DFT results

MgRh2PdB [P4/mmm], neutral boron vacancy (VB), periodic cell with 30 atoms by DFT (r2SCAN) -> mean outward NN displacement Δr around the defect -0.088 angstrom, largest displacement of a host atom 0.225 angstrom
V3Co5 [Cmmm], neutral Co vacancy (site 1 of 3), 32-atom cell by DFT (PBEsol) -> mean outward NN displacement Δr around the defect -0.043 angstrom, largest displacement of a host atom 0.193 angstrom
MgTiNi [P4/nmm], neutral magnesium vacancy (VMg), periodic cell with 24 atoms by DFT (r2SCAN) -> mean outward NN displacement Δr around the defect 0.007 angstrom, largest displacement of a host atom 0.086 angstrom
InGa3Al2N6 [P2], neutral antisite indium on the gallium sublattice (InGa) (site 1 of 2), periodic cell with 24 atoms by DFT (r2SCAN) -> mean outward NN displacement Δr around the defect 0.138 angstrom, largest displacement of a host atom 0.147 angstrom
Cs2AcLaS4 [P2/m], neutral actinium vacancy (VAc), periodic cell with 32 atoms by DFT (r2SCAN) -> mean outward NN displacement Δr around the defect 0.164 angstrom, largest displacement of a host atom 0.179 angstrom
PbCdSeTe [P1], neutral Te-on-Cd antisite (site 2 of 3), 36-atom cell by rVV10 -> mean outward NN displacement Δr around the defect 0.386 angstrom, largest displacement of a host atom 0.827 angstrom
ScNiNO [Pmmm], neutral scandium vacancy (VSc), periodic cell with 32 atoms by DFT (r2SCAN) -> mean outward NN displacement Δr around the defect 0.099 angstrom, largest displacement of a host atom 0.164 angstrom
Zr2NbPt9 [P4/mmm], neutral antisite niobium on the platinum sublattice (NbPt) (site 4 of 4), periodic cell with 24 atoms by DFT (r2SCAN) -> mean outward NN displacement Δr around the defect -0.001 angstrom, largest displacement of a host atom 0.049 angstrom
LaZnAl [Imm2], neutral Zn-on-La antisite (site 1 of 2), 24-atom cell by DFT (r2SCAN) -> mean outward NN displacement Δr around the defect -0.064 angstrom, largest displacement of a host atom 0.179 angstrom
Ag3SiTe4 [Pmn21], neutral Te vacancy (site 2 of 3), 32-atom cell by DFT (r2SCAN) -> mean outward NN displacement Δr around the defect 0.515 angstrom, largest displacement of a host atom 0.738 angstrom
SrRh2SiGe [I4mm], neutral Rh vacancy, 25-atom cell by DFT (r2SCAN) -> mean outward NN displacement Δr around the defect -0.193 angstrom, largest displacement of a host atom 0.297 angstrom
Fe3PtNi4 [Pmmm], neutral antisite nickel on the platinum sublattice (NiPt), periodic cell with 32 atoms by DFT (r2SCAN) -> mean outward NN displacement Δr around the defect -0.042 angstrom, largest displacement of a host atom 0.069 angstrom
Nb7Rh [R-3m], neutral niobium vacancy (VNb) (site 1 of 3), periodic cell with 32 atoms by DFT (r2SCAN) -> mean outward NN displacement Δr around the defect -0.056 angstrom, largest displacement of a host atom 0.136 angstrom
TlAlMo2O8 [P-3m1], neutral molybdenum vacancy (VMo), periodic cell with 36 atoms by DFT (r2SCAN) -> mean outward NN displacement Δr around the defect -0.300 angstrom, largest displacement of a host atom 1.045 angstrom
Cd4SnS3Te2 [Cm], neutral cadmium vacancy (VCd) (site 2 of 4), periodic cell with 30 atoms by DFT (r2SCAN) -> mean outward NN displacement Δr around the defect 0.090 angstrom, largest displacement of a host atom 0.375 angstrom
SrMg3SnN4 [Cm], neutral nitrogen vacancy (VN) (site 3 of 4), periodic cell with 27 atoms by DFT (r2SCAN) -> mean outward NN displacement Δr around the defect 0.091 angstrom, largest displacement of a host atom 0.179 angstrom
In5GaAs3Sb3 [Cm], neutral indium vacancy (VIn) (site 1 of 5), periodic cell with 36 atoms by DFT (r2SCAN) -> mean outward NN displacement Δr around the defect -0.339 angstrom, largest displacement of a host atom 0.507 angstrom
ordered In0.625Al0.375N [Pm], neutral indium vacancy (VIn) (site 2 of 4), periodic cell with 32 atoms by hybrid DFT (HSE06) -> mean outward NN displacement Δr around the defect 0.112 angstrom, largest displacement of a host atom 0.205 angstrom
Mg2Cd3HgTe6 [P-4m2], neutral Cd-on-Te antisite (site 2 of 3), 24-atom cell by DFT (r2SCAN) -> mean outward NN displacement Δr around the defect 0.053 angstrom, largest displacement of a host atom 0.085 angstrom
NbWSi3C5 [P3m1], neutral carbon vacancy (VC) (site 4 of 5), periodic cell with 40 atoms by DFT (r2SCAN) -> mean outward NN displacement Δr around the defect -0.268 angstrom, largest displacement of a host atom 0.304 angstrom
Mg3Sc4Cu [P4/mmm], neutral magnesium vacancy (VMg) (12-fold site), periodic cell with 32 atoms by DFT (r2SCAN) -> mean outward NN displacement Δr around the defect -0.070 angstrom, largest displacement of a host atom 0.123 angstrom
AlBN2 [R3m], neutral aluminum vacancy (VAl), periodic cell with 64 atoms by DFT (r2SCAN) -> mean outward NN displacement Δr around the defect 0.029 angstrom, largest displacement of a host atom 0.165 angstrom
Hf3Pt2PdZnIn2 [Cm], neutral antisite palladium on the hafnium sublattice (PdHf) (6-fold site), periodic cell with 27 atoms by DFT (r2SCAN) -> mean outward NN displacement Δr around the defect -0.074 angstrom, largest displacement of a host atom 0.448 angstrom
La5GeSe4 [I4/m], neutral La vacancy (next to 1 Ge and 5 Se), 30-atom cell by DFT (r2SCAN) -> mean outward NN displacement Δr around the defect 0.060 angstrom, largest displacement of a host atom 0.103 angstrom